Sc₂NO (R-3m), W_{Sc}, substituted fraction x = 1/26; r²SCAN; mean density of states in a window of roughly ±0.4 eV centred on E_F: 0.256 states/eV per atom
YPdZn₄ (F-43m), Ta_{Y}, substituted fraction x = 1/4; GGA-PBEsol; mean density of states in a window of roughly ±0.4 eV centred on E_F: 0.465 states/eV per atom
Zr₄GaPN₂ (P-6m2), V_{P}⁰, 32 atoms/cell; r2SCAN-L; mean density of states in a window of roughly ±0.4 eV centred on E_F: 0.367 states/eV per atom
La2FeIn8 (P4/mmm); HISS (remark: not the ground state); mean density of states in a window of roughly ±0.4 eV centred on E_F: 0.373 states/eV per atom; spin polarisation in the vicinity of the Fermi level: -12.32 %; highest spin moment of any atom: 3.278 μ_B
Ca3Pd2Ag (P4/mmm), Cu substituting for Ag, 1 in 4; r²SCAN; mean density of states in a window of roughly ±0.4 eV centred on E_F: 0.377 states/eV per atom
Pt₆CuIn (P4/mmm), V_{Pt}⁰ (next to 4 Cu and 8 Pt), 32 atoms/cell; optB88-vdW (remark: doubtful: the average over energy may be far from the value at the Fermi level itself, and can even change the other way); mean density of states in a window of roughly ±0.4 eV centred on E_F: 0.840 states/eV per atom
Ca2Ru2O7 (I41/amd), Ga substituting for Ca, 1 in 8; r2SCAN-L; mean density of states in a window of roughly ±0.4 eV centred on E_F: 0.562 states/eV per atom
Co₄Ni₃ (P6₃/m), V_{Co}⁰ (next to 9 Co and 3 Ni), 28 atoms/cell; HSE (remark: doubtful: the cells may be in different spin or electronic states, so their differences needn't come from the stated change); mean density of states in a window of roughly ±0.4 eV centred on E_F: 0.267 states/eV per atom; spin polarisation in the vicinity of the Fermi level: -20.85 %; total spin moment m_s of the cell: 38.52 μ_B; highest spin moment of any atom: 2.154 μ_B
W₃VS₄Se₄ (P3m1); mBEEF; mean density of states in a window of roughly ±0.4 eV centred on E_F: 0.111 states/eV per atom; spin polarisation in the vicinity of the Fermi level: -17.45 %; highest spin moment of any atom: 1.179 μ_B
IrSn (P-3m1), Cd_{Sn}, substituted fraction x = 1/18; HISS; mean density of states in a window of roughly ±0.4 eV centred on E_F: 0.277 states/eV per atom
Nb3ZnIn2 (P4/mmm); GGA-PBEsol; mean density of states in a window of roughly ±0.4 eV centred on E_F: 0.494 states/eV per atom
Nb₈As₃P₅ (Cmm2), As_{P}⁰ (site 2 of 3), 32 atoms/cell; r²SCAN; mean density of states in a window of roughly ±0.4 eV centred on E_F: 0.241 states/eV per atom
MnAl₆ (Cmcm), Ag_{Al} (site 2 of 3), substituted fraction x = 1/24; HSE; mean density of states in a window of roughly ±0.4 eV centred on E_F: 0.237 states/eV per atom
TiNbRu₆ (P4/mmm), Ti_{Ru}⁰ (next to 8 Ru and 4 Ti), 32 atoms/cell; r²SCAN; mean density of states in a window of roughly ±0.4 eV centred on E_F: 1.080 states/eV per atom
NbW₂Mo (Fm-3m), Ta_{Nb}, 6.25% Ta-doped; HSE; mean density of states in a window of roughly ±0.4 eV centred on E_F: 0.401 states/eV per atom
Zr₇TaC₄ (P3m1); GGA-PBEsol; mean density of states in a window of roughly ±0.4 eV centred on E_F: 0.819 states/eV per atom; arithmetic mean of the Voigt and Reuss shear moduli: 50.62 GPa; E_Hill: 134.3 GPa; largest normal-mode wavenumber at the simulation cell's Brillouin-zone center: 609.9 cm⁻¹; ΔH_mix relative to Zr₂C (P-3m1) and Ta₂C (P-3m1): 20.23 meV per atom; polycrystalline Poisson's ratio ν (Hill average): 0.327